First-principles data

compound; symmetry; case; theory; remark; result; lab value
hexagonal InPbSi; P6_3/mmc; -; SCAN; -; N(E) within ~0.2 eV of EF 0.416 states/eV per atom; -
CsCl-type CaHg; -; -; RPBE; -; "N(E) within ~0.2 eV of EF 0.628 states/eV per atom; mean Fermi velocity ⟨vF⟩ 7.365 10⁵ m/s"; -
tetragonal Zr2CuZnSi4; P-4m2; -; GGA-PBEsol; -; N(E) within ~0.2 eV of EF 0.150 states/eV per atom; -
orthorhombic BeSnCTe; I2_12_12_1; at 1.5 GPa; r2SCAN meta-GGA; doubtful; N(E) within ~0.2 eV of EF 0.102 states/eV per atom; -
rhombohedral TaWMoN3; R3; -; r2SCAN meta-GGA; -; N(E) within ~0.2 eV of EF 0.468 states/eV per atom; -
tetragonal Pb2ZrNbO6; P4/mmm; +3% strain applied along the [001] axis; PW91; -; N(E) within ~0.2 eV of EF 0.340 states/eV per atom; -
monoclinic Co2NiSn2S2; C2/m; -1.5% equibiaxial strain in (001); GGA-PBE; -; "N(E) within ~0.2 eV of EF 0.649 states/eV per atom; spin polarization ratio near the Fermi energy 2.89 %; highest spin moment of any atom 0.496 μ_B; E_strain 3.793 meV per atom; average in-plane stress (σxx + σyy)/2 (tensile > 0) -2.182 GPa"; -
orthorhombic NiCu; Cmmm; -; LAK; doubtful: the k-mesh, or the interpolation on it, may be too coarse; "N(E) within ~0.2 eV of EF 0.779 states/eV per atom; mean Fermi velocity ⟨vF⟩ 3.659 10⁵ m/s"; -
cubic LaTiO3; Pm-3m; -; r2SCAN meta-GGA; -; N(E) within ~0.2 eV of EF 0.414 states/eV per atom; -
Hf2Mo2C3N; R3m; -; GGA-PBE; -; N(E) within ~0.2 eV of EF 0.335 states/eV per atom; -
WRuIrCo; Pmmm; +1.5% uniaxial strain along [100]; GGA-PBE; -; "N(E) within ~0.2 eV of EF 0.526 states/eV per atom; mean Fermi velocity ⟨vF⟩ 4.707 10⁵ m/s"; -
hexagonal MnS; P6_3/mmc; -; GGA-PBEsol; "not the ground state; doubtful"; "N(E) within ~0.2 eV of EF 0.594 states/eV per atom; highest spin moment of any atom 1.948 μ_B"; MnS (α, Fm-3m): ordered moment = 5 μB (for Mn, low temperature, neutron diffraction)
cubic ScCu; Pm-3m; lattice parameters set to ScAg values; r2SCAN meta-GGA; -; "N(E) within ~0.2 eV of EF 0.751 states/eV per atom; mean Fermi velocity ⟨vF⟩ 4.843 10⁵ m/s; arithmetic mean of the Voigt and Reuss shear moduli 31.17 GPa; Hill-averaged Young's modulus 75.54 GPa; elastic constant C11 85.19 GPa; elastic constant C12 22.95 GPa"; -
tetragonal FeNiN; P4/mmm; +0.5% equibiaxial strain in (001); r2SCAN meta-GGA; -; "N(E) within ~0.2 eV of EF 0.593 states/eV per atom; mean Fermi velocity ⟨vF⟩ 3.059 10⁵ m/s; spin polarization ratio near the Fermi energy -19.90 %; highest spin moment of any atom 2.869 μ_B"; -
tetragonal PrLuAgZn; P4mm; lattice parameters set to PrScAgZn values; r2SCAN meta-GGA; doubtful; "N(E) within ~0.2 eV of EF 1.405 states/eV per atom; spin polarization ratio near the Fermi energy 61.26 %; highest spin moment of any atom 2.384 μ_B"; -
Mo; -; +2.4% equibiaxial strain in (001); GGA-PBE; -; "N(E) within ~0.2 eV of EF 0.653 states/eV per atom; mean Fermi velocity ⟨vF⟩ 7.470 10⁵ m/s; E_strain 27.88 meV per atom; average in-plane stress (σxx + σyy)/2 (tensile > 0) 11.41 GPa"; -